HSE predicts that a C–Ti defect pair (C_{O}–Ti_{Zr}) in monoclinic ZrO₂ (remark: some electrons of C_O–Ti_Zr(-3) may be the host's own) has an association energy for Fermi level at the conduction band minimum (> 0 is attractive) of -0.61 eV.
r²SCAN gives a vacancy–H defect pair (Vac_{Ge}–Hᵢ) in rutile GeO₂ (remark: v_Ge–H_i can rearrange into a lower defect; v_Ge can rearrange into a lower defect) an association energy for Vac_{Ge}′′′ + Hᵢ• → (Vac_{Ge}–Hᵢ)′′ (> 0 is attractive) of 3.10 eV.
HSE gives As on Si's site next to a vacancy of C in 4H-SiC in P63mc an association energy for Fermi level at the valence band maximum (> 0 is attractive) of -0.23 eV, an association energy for Fermi level in the middle of the gap (> 0 is attractive) of 1.32 eV, an association energy for Fermi level at the conduction band minimum (> 0 is attractive) of 2.61 eV and an association energy for neutral pair from neutral constituents (> 0 is attractive) of 2.69 eV.
HSE gives a vacancy–H defect pair (Vac_{Si}–Hᵢ) in sinoite (Si₂N₂O) (remark: v_Si–H_i(-3) may not be converged; the host may rearrange around v_Si(-2); v_Si can rearrange into a lower defect) an association energy for Vac_{Si}′′ + Hᵢ′ → (Vac_{Si}–Hᵢ)′′′ (> 0 is attractive) of 4.66 eV.
HSE gives a vacancy–H defect pair (Vac_{Hf}–Hᵢ) in monoclinic HfO₂ in No. 14 (remark: the host may rearrange around v_Hf(-2)) an association energy for Vac_{Hf}′′ + Hᵢ• → (Vac_{Hf}–Hᵢ)′ (> 0 is attractive) of 2.08 eV.
PBE0 predicts that O on N's site next to interstitial N in wurtzite AlN in P63mc (remark: O_N–N_i(-2) has rearranged away from the named sites) has an association energy for O_{N}• + Nᵢ′′′ → (O_{N}–Nᵢ)′′ (> 0 is attractive) of 4.63 eV.
PBE0 predicts that a F–Hf defect pair (F_{O}–Hf_{Al}) in alpha-Al₂O₃ has an association energy for F_{O}• + Hf_{Al}• → (F_{O}–Hf_{Al})•• (> 0 is attractive) of -0.57 eV, an association energy for F_{O}• + Hf_{Al}× → (F_{O}–Hf_{Al})• (> 0 is attractive) of 0.22 eV, an association energy for F_{O}• + Hf_{Al}′ → (F_{O}–Hf_{Al})× (> 0 is attractive) of 1.32 eV, an association energy for F_{O}′ + Hf_{Al}× → (F_{O}–Hf_{Al})′ (> 0 is attractive) of 2.29 eV and an association energy for F_{O}′ + Hf_{Al}′ → (F_{O}–Hf_{Al})′′ (> 0 is attractive) of 2.51 eV.
r²SCAN predicts that C on O's site next to Fe on Ga's site in beta-Ga2O3 in C2/m (remark: the host may rearrange around C_O–Fe_Ga(+5); C_O–Fe_Ga(+5) may not be converged) has an association energy for C_{O}•••• + Fe_{Ga}• → (C_{O}–Fe_{Ga})••••• (> 0 is attractive) of 0.11 eV.
r²SCAN predicts that an Al–vacancy defect pair (Al_{Si}–Vac_{O}) in HfSiO₄ in No. 141 has an association energy for Al_{Si}× + Vac_{O}•• → (Al_{Si}–Vac_{O})•• (> 0 is attractive) of 0.74 eV, an association energy for Al_{Si}′ + Vac_{O}•• → (Al_{Si}–Vac_{O})• (> 0 is attractive) of 1.20 eV, an association energy for Al_{Si}′ + Vac_{O}• → (Al_{Si}–Vac_{O})× (> 0 is attractive) of 0.83 eV, an association energy for Al_{Si}′ + Vac_{O}× → (Al_{Si}–Vac_{O})′ (> 0 is attractive) of -0.27 eV, an association energy for Al_{Si}′ + Vac_{O}′ → (Al_{Si}–Vac_{O})′′ (> 0 is attractive) of -0.73 eV and an association energy for Al_{Si}′ + Vac_{O}′′ → (Al_{Si}–Vac_{O})′′′ (> 0 is attractive) of -1.36 eV.
HSE predicts that a N–vacancy defect pair (N_{O}–Vac_{Ga}) in InGaZnO₄ in No. 10 (an ordered alloy) (remark: the host may rearrange around N_O–v_Ga(+4); N_O–v_Ga(+4) may not be converged; N_O(+5) may not be converged; the host may rearrange around v_Ga(0); v_Ga can rearrange into a lower defect) has an association energy for Fermi level at the valence band maximum (> 0 is attractive) of 5.59 eV.
PBE0 predicts that a Cu–S defect pair (Cu_{Zn}–S_{O}) in wurtzite ZnO (remark: Cu_Zn–S_O can rearrange into a lower defect) has an association energy for Cu_{Zn}• + S_{O}× → (Cu_{Zn}–S_{O})• (> 0 is attractive) of 0.54 eV and an association energy for Cu_{Zn}× + S_{O}× → (Cu_{Zn}–S_{O})× (> 0 is attractive) of 0.23 eV.
HSE predicts that a B–C defect pair (B_{Si}–C_{Si}) in quartz (SiO₂) in No. 154 has an association energy for Fermi level in the middle of the gap (> 0 is attractive) of -0.16 eV and an association energy for neutral pair from neutral constituents (> 0 is attractive) of 1.00 eV.